Calculations on a Sc-on-Nb substitution in MgNbPd₆ (P4/mmm) (substituted fraction x = 1/4) with HISS yield an electronic density of states near the Fermi level (within about 0.4 eV) of 0.302 states/eV per atom.
Calculations on Sr2IrBiO6 (P-1) with DFT-r2SCAN (remark: not the ground state; doubtful) yield a V/N of 14.3 A^3/atom.
Calculations on La3MoW2N6 (C2/m) with DFT-r2SCAN yield an electronic density of states near the Fermi level (within about 0.4 eV) of 0.321 states/eV per atom, a GH of 121.5 GPa, a Hill Young's modulus EH of 301.6 GPa, an isotropic Poisson ratio (VRH) of 0.241, an isotropic aggregate VP of 6.207 km/s and a S-wave velocity of the polycrystalline material of 3.624 km/s.
Calculations on a La-on-Sr substitution in Sr₂Pt₄GaAl₃ (C222) (substituted fraction x = 1/6) with vdW-DF-C09 yield an electronic density of states near the Fermi level (within about 0.4 eV) of 0.520 states/eV per atom.
With r2SCAN+D3(BJ)-ATM, we obtain for Bi substituting for Si in Ti3SiO8 (P2/m) (1 in 4) a cell spin magnetic moment of 1 μB and a maximum spin magnetic moment on a single atom of 0.154 μB.
Calculations on S substituting for Cl in K2MgCl2I2 (I4/mmm) (1 in 10) with DFT-HSE06 yield a cell parameter a of 5.067 Å, a unit-cell parameter c of 17.88 Å, an avg. dopant–NN distance (2 neighbors) of 2.498 Å and a relative change in volume per atom of 0.300 %.
Calculations on a Ba-on-Nb substitution in NbTe₄ (C2/c) (substituted fraction x = 1/6) with DFT (LDA) yield a computed energy of the lowest unoccupied state relative to the highest occupied state of 0.000 eV.
Calculations on Sr4Al2Ge2BiAs (Pm) with DFT-r2SCAN (remark: doubtful: the cell and its end members may not have kept one structure) yield a mixing energy relative to Sr₂AlGeAs and Sr₂AlGeBi in the P21/m structure of 67.36 meV per atom.
Calculations on a two-dimensional (2D) nanosheet of Ge₂SeTe (in-plane strain εxx = εyy = +0.75%) with TASK (remark: doubtful) yield an electron affinity χ of 3.12 eV.
With DFT (LDA), we obtain for Pb substituting for Ga (site 1 of 2) in In3GaAs4 (Cm) (1 in 6) a computed energy of the lowest unoccupied state relative to the highest occupied state of 0.000 eV.
Calculations on a neutral Co-site vacancy in Sc₂CoGa (Fm-3m) (32 atoms per supercell) with DFT-HSE06 (remark: not the ground state) yield an electronic density of states near the Fermi level (within about 0.4 eV) of 0.370 states/eV per atom, a spin polarization ratio near the Fermi energy of 4.54 %, a cell spin magnetic moment of 9.058 μB and a maximum spin magnetic moment on a single atom of 1.901 μB.
With DFT-PBEsol, we obtain for a neutral Gd-site vacancy (site 2 of 2) in Gd₃AlO₆ (Cmc2₁) (40 atoms per supercell) a cell spin magnetic moment of 74 μB and a maximum spin magnetic moment on a single atom of 6.825 μB.
With DFT-r2SCAN, we obtain for the (100) facet of IrAl₃ (P4₂/mnm) (d_slab = 13.1 Å) an electronic density of states near the Fermi level (within about 0.2 eV) of 0.309 states/eV per atom.
Calculations on the (11-20) facet of KMg₂Cd₂As₃ (R-3m) (d_slab = 8.8 Å) with DFT-PBEsol yield an electron affinity χ of 3.54 eV.
With DFT-HSE06, we obtain for TlFeBr₃ (Pnma) (remark: doubtful: it includes the strain energy of another functional's geometry) an enthalpy of formation of -1.00 eV/atom.
With DFT-HSE06, we obtain for a neutral F vacancy in Rb2CaNiF6 (Fm-3m) (30-atom cell, from the pure elements) (remark: doubtful: it includes the strain energy of another functional's geometry) an energy of formation of 5.81 eV.
With r2SCAN+D3(BJ)-ATM, we obtain for Hf substituting for Zr (site 2 of 3) in Zr3S2Te4 (P3m1) (1 in 12) an energy of substitution of 0.23 eV.
With DFT-PBEsol, we obtain for InTaO₄ (C2/m) a lowest photon energy hν with α ≥ 10 μm⁻¹ of 4.398 eV, a reflectivity R(λ = 589 nm) of 13.95 %, a n(589 nm) of 2.192, an extinction coefficient at 589 nm of 0.000 and a n(193 nm) of 2.077.
With MACE-MPA-0 (machine-learned potential), we obtain for Ba2SrZr2PbO9 (P-3m1) an enthalpy of formation of -2.85 eV/atom.
With DFT-PBEsol, we obtain for the (001) facet of KAs (P2₁2₁2₁) (d_slab = 5.8 Å) an E_surf of 0.22 J/m².
Calculations on SnTiS₂Se₂ (P-1) with r2SCAN+D3(BJ) yield an electronic density of states near the Fermi level (within about 0.4 eV) of 0.194 states/eV per atom.
With N12, we obtain for the (001) facet of CdSe (P4₂/mnm) (d_slab = 6.5 Å) (remark: doubtful: it includes the strain energy of another functional's geometry) an E_surf of 0.26 J/m².
With DFT-HSE06, we obtain for Rb3Li3ZnCd2S6 (F222) an average nearest-neighbor distance around Zn (CN = 4) of 2.383 Å.
With DFT-PBEsol, we obtain for the (001) facet of BaSr (Fd-3m) (d_slab = 9.6 Å) an E_surf of 0.37 J/m².
With PET-OMat-S (machine-learned potential), we obtain for Cd₅SSeTe₃ (R3m) an enthalpy of formation of -0.50 eV/atom.
Calculations on the (11-20) surface of BaAgSi (P63/mmc) (8.7 Å film) with DFT (LDA) yield an electronic density of states near the Fermi level (within about 0.2 eV) of 0.943 states/eV per atom.
Calculations on a neutral Sr-site vacancy in BaSr₂CrF₈ (P-1) (36 atoms per supercell) with LDA+U yield a cell spin magnetic moment of 10 μB and a maximum spin magnetic moment on a single atom of 3.767 μB.
Calculations on the (11-20) surface of Ga3Al2P3Sb2 (R3m) (4.0 Å film) with DFT-r2SCAN yield an electron affinity χ of 3.60 eV.
Calculations on a Si-on-Sb substitution in Cs₂SnSb₂ (C2/c) (substituted fraction x = 1/12) with DFT-PBEsol yield a cell spin magnetic moment of 1 μB and a maximum spin magnetic moment on a single atom of 0.312 μB.
With HISS, we obtain for TiCuAl₂ (R-3m) an electronic density of states near the Fermi level (within about 0.2 eV) of 0.581 states/eV per atom.
With r2SCAN+SOC, we obtain for the (100) surface of AgAl8 (I4/mmm) (12.8 Å film) an electronic density of states near the Fermi level (within about 0.2 eV) of 0.404 states/eV per atom.
Calculations on the (11-20) facet of 4H-Ag (d_slab = 8.6 Å) with DFT (LDA) (remark: doubtful: it includes the strain energy of another functional's geometry) yield an E_surf of 1.27 J/m². As measured, Ag (Fm-3m) has a mean surface energy of 1.14 J/m² (crystal-vapour).